First-principles data

formula	symmetry	method	energy separation of the spin-split valence bands [meV]	α (VB spin splitting) [eV Å]	spin splitting of the conduction band [meV]	conduction-band spin-splitting coefficient α [eV Å]
F8HgNa2Pd	P2/m	r²SCAN + SOC	0.00	0.00	0.00	0.00
C2CaO6Sr	C2/c	r²SCAN + SOC	0.00	0.00	0.00	0.00
HNO3	P21/c	r²SCAN + SOC	0.00	0.00	0.00	0.00
AsK3O3Se	P21/m	r²SCAN + SOC	0.00	0.00	0.00	0.00
AgInMoO5	C2/c	r²SCAN + SOC	0.00	0.00	0.00	0.00
N3Sr3V	Cmcm	r²SCAN + SOC	0.00	0.00	0.00	0.00
AsBaF7	P-1	r²SCAN + SOC	0.00	0.00	0.00	0.00
La2O2Pt	I4/mmm	r²SCAN + SOC	0.00	0.00	0.00	0.00
jervisite (NaO6ScSi2)	-	r²SCAN + SOC	0.00	0.00	0.00	0.00
Ag5BiTe4	Pmmn	r²SCAN + SOC	0.00	0.00	0.00	0.00
RbAg2SbCl6	R3	r²SCAN + SOC	15	0.21	21	0.18
ordered ZnBr1.5Cl0.5	Pmm2	r²SCAN + SOC	0.00	0.06	0.00	0.06